Computed values

α-cristobalite SiO2(101) with 4.9 single silanols per nm², reaction O-H* + AlCl3 → O-AlCl2* + HCl (first ligand exchange), 1.63 nm² cell / RPBE//r2SCAN+rVV10 (remark: not checked against measurements) / E_ads before reaction (negative = bound): -0.85 eV / ΔE_rxn from the separated reactants to the separated products: -0.60 eV / E_rxn with the gaseous product still adsorbed, relative to the separated reactants: -0.58 eV / energy needed to release the adsorbed product into the gas phase: -0.03 eV
Si(100)-(2×1):H with one H on each dimer atom, etch step (*Si)2(*SiH)SiF + H2O2(g) → (*Si)2SiF(OH) + *SiH(OH) (H2O2 breaking the Si-Si dimer bond), 1.18 nm² slab cell / RPBE//r2SCAN+rVV10 (remark: not checked against measurements) / E_ads before reaction (negative = bound): 0.03 eV / E_rxn at the lowest-energy site found, separated reactants → product: -4.50 eV